First-principles data

Formula & Space group & System & Theory & Calculated E$_{g}$ (direct) [eV] \\
\hline
lithium tetraiodoaluminate (LiAlI$_{4}$) & I$\bar{4}$, no. 82 & (100) biaxial strain, ε$_{∥}$ = -1.5%, ε$_{⊥}$ = 0 & r2SCAN & 4.269 \\